Simulation summary

| Crystal | Symmetry | Case | Theory | Surface energy [J/m^2] |
|---|---|---|---|---|
| Mo2Be(310) | #140 | - | DFT-r2SCAN | 3.15 |
| IrCu2Al7(103) | #128 | - | DFT-r2SCAN | 1.48 |
| InSn2I5(114) | #140 | - | r²SCAN+rVV10 | 0.19 |
| Pd4AuB(40-1) | #12 | - | DFT-r2SCAN | 1.57 |
| Al5As3S3 | Cm | (13-3) surface | DFT-r2SCAN | 0.82 |
| Ag2TeI4(101) | #87 | - | r²SCAN+rVV10 | 0.21 |
| InSb2Te(210) | #123 | - | DFT (LDA) | 0.46 |
| ScCo6Ge6 | P6/mmm | (11-22) surface | DFT-r2SCAN | 1.57 |
| NbVGeC(20-23) | #186 | - | DFT-r2SCAN | 2.13 |
| PrGeO(10-17) | #166 | - | DFT-r2SCAN | 0.88 |
| NaAg3O2(010) | #72 | - | DFT-r2SCAN | 0.80 |
| Cu3TiTe4(100) | #215 | - | DFT-PBEsol | 0.46 |
| Mo5Cr11(111) | #6 | - | r²SCAN+rVV10 | 3.27 |
| Sc2Hf3Ge4(011) | #62 | - | DFT-r2SCAN | 1.63 |
| Sc3ZrN3(001) | #12 | - | DFT-r2SCAN | 1.72 |
| TmZnAsO(001) | #129 | - | DFT-r2SCAN | 0.79 |
| MnSn2O6(110) | #136 | - | r²SCAN+U | 1.23 |
| alpha-Mg3Bi2(01-11) | #164 | - | r²SCAN+rVV10 | 0.48 |
| ReNi2(015) | #71 | spin-restricted | DFT-r2SCAN | 2.83 |
| chalcopyrite CdSiAs2 | I-42d | (103) surface | r²SCAN+rVV10 | 0.89 |
| Ru3Sn7 | Im-3m | (211) surface | DFT-r2SCAN | 1.08 |
| V3Mo3Si2 | R32 | (0001) surface | DFT-r2SCAN | 3.09 |
| α-Gd(10-11) | - | - | DFT-r2SCAN | 0.95 |
| MgAl(101) | #123 | - | r²SCAN+rVV10 | 0.83 |